First-principles data

| Formula | Space group | Functional | Result |
|---|---|---|---|
| monoclinic Ge2 Na2 S6 Zn1 | Cc, No. 9 | r²SCAN | distance to the next valence band 0.03 eV |
| CsKCaI4 | I4mm | r²SCAN+rVV10 | electron density of states mass 1.4 m_e; effective density of conduction states at 300 K 4.1e+19 per cm³; distance to the next conduction band 0.19 eV; hole mass 2.3 m_e; hole density of states mass 3.6 m_e; effective density of valence states at 300 K 1.7e+20 per cm³ |
| MgIn2Ga3 | C2/c | r²SCAN | electrons per atom (filled shells, In 5s) 1.2; band centre from the Fermi level (filled shells, In 5s) -5.07 eV; electrons per atom (filled shells, In 5p) 2.0; band centre from the Fermi level (filled shells, In 5p) -3.72 eV; electrons per atom (filled shells, Ga 4s) 1.3; band centre from the Fermi level (filled shells, Ga 4s) -5.51 eV |
| orthorhombic B1 Ga1 Mg1 O4 | Pnma, No. 62 | r²SCAN | bulk over shear modulus 2.00; longitudinal sound speed 7.99 km/s; transverse sound speed 4.38 km/s; mean sound speed 4.88 km/s; Debye temperature 689 K; minimum lattice thermal conductivity 2.1 W/(m K) |